Computed values

Within PET-OMAD-S (machine-learned potential), SbAlPAs [P3m1] is found to have a formation energy of 0.0 eV per atom.
Within GGA-PBE, InGaPSb [No. 6] is found to have a density of states within about 0.2 eV of the Fermi level of 0.072 states/eV per atom.
Within PET-OMAD-S (machine-learned potential), Si2GeP4 [P21/m] is found to have a volume of 22 Å³ per atom.
Within LAK, MgLa2Ge2 [P4/mbm] is found to have a density of states within about 0.2 eV of the Fermi level of 0.295 states/eV per atom.